Calculated properties

According to HSE06 on r2SCAN geometries, Be-doped cubic BN (F-43m) with 3.12% of the B sites substituted (2.7×10²¹ cm⁻³) (periodic neutral impurities, r2SCAN lattice of the undoped host, spin-orbit coupling neglected) (remark: not checked against measurements) has a depth of the Fermi level below the VBM (pristine host, same hole density, compensating jellium) of 0.348 eV.
According to LAK on r2SCAN geometries, α-Ga₂O₃ (R-3c) with a 3.12% Al fraction on the Ga sublattice (1.3×10²¹ cm⁻³) (periodic neutral impurities, r2SCAN lattice of the undoped host, spin-orbit coupling neglected) (remark: not checked against measurements) has a number of free carriers per dopant atom in the host bands of 0.00.
According to binary-encounter-Bethe (BEB) theory on G0W0 levels//ωB97X-D3(BJ), gaseous Sc(SiH3)Cl2 (name: dichloro(silyl)scandium) (remark: not checked against measurements) has a σ_ion (total, electron impact, 10 eV) of 0.127 Å², a σ_ion (total, electron impact, 12 eV) of 0.522 Å², a σ_ion (total, electron impact, 15 eV) of 3.02 Å², a σ_ion (total, electron impact, 20 eV) of 7.05 Å², a σ_ion (total, electron impact, 30 eV) of 11.9 Å² and a σ_ion (total, electron impact, 50 eV) of 15.1 Å².
At the PBEsol level, the band of the antisymmetric La-O stretch of O bonded to three La and Mo (mixed with the bend of OH bonded to three La; skeletal bend at Mo bonded to Cl and four O; one mode per cell) at the reacting site after the step O-H* + MoO2Cl2 → O-MoO2Cl* + HCl on hydroxylated hexagonal La₂O₃(0001) at a coverage of 10.0 OH per nm² (computational cell 1.2 nm² in area) (remark: not checked against measurements; one of several forms of this termination; the product may have lower forms; less sure, as it couples to atoms that were held) shows an integrated IR absorption intensity per cell, polarised along the surface normal of 0.0 km/mol.
At the HSE06 level, substitutional Cd on the Si site in beta-silicon nitride in P6₃/m (charge 0, spin 1, about Cs symmetry, nucleus: N with 2 Si at 1.71 Å and 1 Cd at 2.13 Å, 3.22 Å from the atom with the most spin) shows an isotropic part of the nitrogen-14 hyperfine tensor of 11.1 MHz, a dipolar hyperfine coupling T of ¹⁴N (A∥ = A_iso + 2T) of 16.4 MHz, a ¹⁴N quadrupole coupling constant e²qQ/h of 4.31 MHz, an EFG asymmetry parameter η of 0.59, a net spin within the atom's Voronoi cell of 0.669 electrons and a s contribution to the site's PAW-sphere spin magnetisation of 0.016 electrons.
According to r2SCAN with half a core hole, an O atom (neighbours Ga at 1.93 Å (which has 5 O), Ga at 1.96 Å (4 O), In at 2.10 Å (6 O), In at 2.28 Å (6 O); 3.58 Å from the defect) at an O vacancy (charge +2; the missing O was bonded to 3 Ga; nearest metals Ga at 1.6 Å, Ga at 2.4 Å, Ga at 3.1 Å, In at 3.3 Å and Ga at 3.6 Å) in a-InGaO (In:Ga = 1:5) (spectral broadening 1 eV, measured ZnO peak used as the energy calibration standard) (remark: not checked against measurements; a learned potential made the glass; includes a lasting rearrangement of the glass) has an O K-edge absorption cross section at the 1st of 4 peaks of 1.15 Mb, an O K-edge XAS peak cross-section (peak 2 of 4) of 0.97 Mb, a photoabsorption cross-section σ at the 3rd of 4 O K-edge peaks of 0.88 Mb and an O K-edge absorption cross section at the 4th of 4 peaks of 0.46 Mb.
According to r2SCAN, Ca on Si's site in CoSi2 in Fm-3m (remark: not checked against measurements) has a dissolution energy of Ca with elemental bulk Ca and Si as reference states of 3.15 eV.
According to PBEsol on r2SCAN geometries, Y impurity in rhenium (Re) in P6₃/mmc (remark: the same calculation in r2SCAN missed its lab check on differences between solutes; may not be converged with the cell's size; this route is in doubt) has an equilibrium Ea for diffusion via vacancies, from the ground-state site of 4.32 eV.
At the transition-state theory on RPBE//r2SCAN+rVV10 level, the reaction O-Mn(C5H5)* + NH3 → O-Mn(NH2)* + CpH (co-reactant's ligand exchange; following O-H* + MnCp2 → O-Mn(C5H5)* + CpH; the grafted Mn is bonded to one O and one OH of the surface) on low-cristobalite SiO₂(101) with 4.9 single silanol groups per square nanometre (slab model with a 1.63 nm² lateral cell) (remark: r2SCAN+rVV10 missed its lab check on barriers; the reference surface isn't in its lowest form) shows a log10 of the rate in s⁻¹ per unoccupied site for gas-phase reactant at 1 Torr crossing the barrier at 200 °C of -4.9, a log10 of the rate in s⁻¹ per unoccupied site for gas-phase reactant at 1 Torr crossing the barrier at 300 °C of -3.7, a log10 of the rate in s⁻¹ per unoccupied site for gas-phase reactant at 1 Torr crossing the barrier at 400 °C of -2.8, a log10(k/s⁻¹) from the adsorbed state at 100 °C of -0.5, a log10(k/s⁻¹) from the adsorbed state at 200 °C of 2.1 and a log10(k/s⁻¹) from the adsorbed state at 300 °C of 3.9.
At the HSE06 level, an O vacancy near the interface of orthorhombic Hf₀.₅Zr₀.₅O₂(100) on amorphous Al₂O₃ (1.3 Å into the amorphous Al2O3 from interface 1, total charge 0, reaction: the O vacancy + H2 → 2 H on its cations) (remark: one path at one site in one model; the reactants have a lower arrangement; not checked against measurements) shows an energy barrier from the initial state to the transition state of 0.14 eV and a ΔE = E_final − E_initial of -2.03 eV.
At the r2SCAN on r2SCAN+rVV10 geometries level, a Cl atom (bonded to W; Cl-W 2.29 Å) of intact adsorbed WOCl4 on clean α-Al₂O₃(0001) (surface concentration Γ = 0.73 nm⁻²) (remark: partly dissociated, with a bond stretched by over 18%; at best metastable, as a reacted form is lower; a bond of the surface opens) shows a ground-state QTAIM charge of Cl of -0.47 e.
At the rev-vdW-DF2//r2SCAN+rVV10 level, the reaction Al(tfac)2* + F* + Htfac(g) → Al(tfac)3* + HF(g) (tfac = trifluoroacetylacetonate) at the added Al atom (originally bonded to 5 F) on α-AlF₃(011̄2) with one extra AlF₃ formula unit (periodic surface cell, 1.92 nm² in area) (remark: not checked against measurements; a state may be metastable) shows a reaction energy ΔE for taking up the ligand of 0.00 eV.